DFT results

crystal	space group	case	theory	surface energy [J/m2]
(100) IrRh5 surface	C2/m	6.6 Å thick film	DFT (PBE)	2.0